Simulation summary

| Compound | Space group | System | Method | Mean density of states in a window of roughly ±0.2 eV centred on EF [states/eV per atom] |
|---|---|---|---|---|
| HfPtSi(010) surface | No. 11 | 5.8 Å film | rev-vdW-DF2 | 0.572 |
| Ta₃W₂Mo₃(010) surface | No. 71 | 6.7 Å film | DFT-LDA | 0.967 |